Task: estimate the r²SCAN result for NaPSe2 in Pm, monoclinic.
Answer: mh* along the heaviest direction 12.41 m0, hole density-of-states effective mass 1.64 m0, energy separation to the next band at the valence band maximum 0.28 eV, minimum splitting between the top two valence bands near the VBM 0.14 eV and averaged effective mass of the heavier carrier type (electron or hole) 0.39 m0

Q: What does r2SCAN+U give for clinopyroxene CaCoSi2O6?
A: The ΔHf is -2.89 eV/atom.